Compound & System & Theory & Remark & C_Q(¹⁷O) [MHz] \\
\hline
amorphous InGaZnO$_{4}$ cooled from the melt at 270 K/ps & O atom (bonded to 2 In, 1 Ga and 1 Zn; 2.51 Å from the defect) at interstitial H (charge -1; as a hydroxyl; nearest metals Ga at 2.4 Å, In at 2.6 Å, In at 2.6 Å, Zn at 3.0 Å and Ga at 3.2 Å) & HSE06 on r2SCAN geometries & such values missed their lab check; a learned potential made the glass; it may ionize in a larger cell; metals trap two of the electrons, and in HSE06 such forms are almost never as stable as charge +1; includes a lasting rearrangement of the glass; the sign means little, as η is near 1 & 3.28 \\